When Y2PdSn3 (Cm) (on the lattice of Ca2PdSn3) is calculated with DFT (r2SCAN), the ⟨d<sub>NN</sub>⟩ is 2.864 Å and the Y-site bond distance averaged over the first neighbor shell is 3.487 Å.

We ran hybrid DFT (HSE06) on YFrTe<sub>2</sub> (No. 194) (on the lattice of FrScTe2) and found that its ⟨d<sub>NN</sub>⟩ is 3.219 Å and its average Y-site bond length (6 nearest neighbors) is 3.050 Å.

When K3ZnF6 (P-1, #2) (biaxially strained by +3% in the (001) plane, cell otherwise fixed) is calculated with DFT (r2SCAN), the ⟨d<sub>NN</sub>⟩ is 2.168 Å, the minimum distance from F to its nearest neighbors is 1.948 Å and the largest F–ligand distance in the first coordination shell is 1.961 Å.

We ran DFT (r2SCAN) on Al<sub>4</sub>CuAg<sub>2</sub>Ir (No. 156) (+1.6% uniaxial strain along [11-20], other dimensions held) and found that its ⟨d<sub>NN</sub>⟩ is 2.552 Å, its minimum distance from Cu to its nearest neighbors is 2.448 Å and its largest Cu–ligand distance in the first coordination shell is 2.935 Å.

We ran DFT (r2SCAN) on ScHOSe (No. 11) (on the lattice of YHOSe) and found that its ⟨d<sub>NN</sub>⟩ is 1.739 Å and its average Sc-site bond length (3 nearest neighbors) is 2.291 Å.

We ran DFT (r2SCAN) on CaBa<sub>2</sub>Se<sub>3</sub> (No. 164) (on the lattice of Ba2CaS3) and found that its ⟨d<sub>NN</sub>⟩ is 3.060 Å and its average Se-site bond length (6 nearest neighbors) is 3.097 Å.

When Zr<sub>2</sub>TiS<sub>2</sub>Se<sub>4</sub> (No. 12) (+2.25% biaxial strain in the (010) plane, other dimensions held) is calculated with rVV10, the ⟨d<sub>NN</sub>⟩ is 2.602 Å, the minimum distance from Zr to its nearest neighbors is 2.575 Å and the largest Zr–ligand distance in the first coordination shell is 2.728 Å.

We ran DFT (r2SCAN) on Cu<sub>4</sub>CaAs<sub>2</sub> (No. 166) (+4.5% shear strain between [0001] and [1-100]) and found that its ⟨d<sub>NN</sub>⟩ is 2.499 Å, its minimum distance from Cu to its nearest neighbors is 2.413 Å and its largest Cu–ligand distance in the first coordination shell is 3.141 Å.

When Sr<sub>3</sub>S<sub>2</sub>Se (No. 164) (on the lattice of Ba3S2Se) is calculated with DFT (r2SCAN), the ⟨d<sub>NN</sub>⟩ is 3.237 Å and the average Sr-site bond length (6 nearest neighbors) is 3.248 Å.

When B3As2Sb (Imm2) (+3% uniaxial strain along [010], other dimensions held) is calculated with DFT-PBEsol, the ⟨d<sub>NN</sub>⟩ is 2.125 Å, the minimum distance from B to its nearest neighbors is 2.106 Å and the largest B–ligand distance in the first coordination shell is 2.297 Å.

When HfCu<sub>2</sub>Se<sub>3</sub> (No. 11) (on the lattice of Cu2HfS3) is calculated with DFT-PBEsol, the ⟨d<sub>NN</sub>⟩ is 2.374 Å and the Se-site bond distance averaged over the first neighbor shell is 2.428 Å.

We ran DFT (r2SCAN) on CdNaCsSe<sub>2</sub> (No. 119) (on the lattice of CsNaCdS2) and found that its ⟨d<sub>NN</sub>⟩ is 2.921 Å and its average Se-site bond length (4 nearest neighbors) is 2.722 Å.

We ran DFT (r2SCAN) on Ga4AsSb3 (Pmm2) (on the lattice of In4AsSb3) and found that its ⟨d<sub>NN</sub>⟩ is 2.738 Å and its average Ga-site bond length (4 nearest neighbors) is 2.793 Å.

We ran DFT (r2SCAN) on TiMg<sub>2</sub>O<sub>4</sub> (No. 12) (on the lattice of Mg2HfO4) and found that its ⟨d<sub>NN</sub>⟩ is 1.996 Å and its average Ti-site bond length (6 nearest neighbors) is 2.052 Å.

When Ga<sub>2</sub>Ir (No. 225) is calculated with DFT (r2SCAN), the ⟨d<sub>NN</sub>⟩ is 2.545 Å, the unit cell dimension a is 5.878 Å and the average Ga-site bond length (4 nearest neighbors) is 2.545 Å.

When Al<sub>2</sub>O<sub>3</sub> (No. 194) (on the lattice of Ga2O3) is calculated with DFT (r2SCAN), the ⟨d<sub>NN</sub>⟩ is 1.942 Å and the Al-site bond distance averaged over the first neighbor shell is 1.982 Å.